Calculated properties

| Formula | System | Functional | Remark | Molecular adsorption energy, E(surface + molecule) − E(surface) − E(molecule) [eV] |
|---|---|---|---|---|
| amorphous HfO2 with 6.7 OH/nm² | tetrakis(dimethylamido)hafnium adsorbed on a full inhibitor layer of CF3C2H4SH (bound by CF3C2H4SH + OH* → C3H4SF3* + H2O; 3.3 per nm²), less one molecule per cell,, surface cell area 1.19 nm² | r2SCAN+rVV10 | not checked against measurements; one patch of a glass that a learned potential made | -0.94 |